Simulation summary

Task: estimate the DFT-r2SCAN result for BaTb2PdO5 in P4/mbm (at 600 K).
Answer: single-grain lattice thermal conductivity κ_l (a axis, 100 nm grain) 1.6 W/(m·K), b-axis lattice thermal conductivity of a single 100 nm grain 1.6 W/(m·K) and intragranular κ_lat along the c axis (grain size 100 nm) 2.0 W/(m·K)